{"compound": "Be2MgN2", "space_group": "P-3m1", "method": "GW (G₀W₀@r2SCAN)", "theoretical minimum direct energy gap [eV]": 7.275}
{"compound": "orthorhombic PbCsBr3", "space_group": "Pnma", "method": "r2SCANh+SOC", "theoretical minimum direct energy gap [eV]": 3.398}
{"compound": "β-BeO", "method": "GW (G₀W₀@r2SCAN)", "theoretical minimum direct energy gap [eV]": 10.37, "experiment": "BeO (P63mc): band gap = 10.59 eV (ground-state structure, not zinc-blende)"}
{"compound": "CaLaNO", "space_group": "R3m", "system": "on the lattice of SrLaNO", "method": "DD-RSH-CAM", "theoretical minimum direct energy gap [eV]": 3.739}
{"compound": "AlAsO4", "space_group": "F-43m", "method": "HISS", "theoretical minimum direct energy gap [eV]": 7.322}
{"compound": "GeC", "space_group": "P4_2/mnm", "method": "hybrid DFT (HSE06)", "theoretical minimum direct energy gap [eV]": 3.226}
{"compound": "LiC2O2", "space_group": "C2/m", "system": "+2% (010) biaxial strain", "method": "MS2", "theoretical minimum direct energy gap [eV]": 3.106}
{"compound": "RhRbCs2Cl6", "space_group": "Fm-3m", "system": "[110]–[001] shear strain: +3%", "method": "LMBJ", "theoretical minimum direct energy gap [eV]": 2.895}
{"compound": "InLiK2F6", "space_group": "Fm-3m", "method": "r2SCANh", "theoretical minimum direct energy gap [eV]": 7.566}
{"compound": "InCaGeH", "space_group": "P3m1", "method": "PBE0", "theoretical minimum direct energy gap [eV]": 2.252}
{"compound": "CaAl2B2O7", "space_group": "R32", "system": "at 2 GPa", "method": "HISS", "theoretical minimum direct energy gap [eV]": 7.559}
{"compound": "wurtzite ZnO", "method": "DD-r2SCANH", "theoretical minimum direct energy gap [eV]": 3.278, "experiment": "band gap = 3.2 eV (wurtzite)"}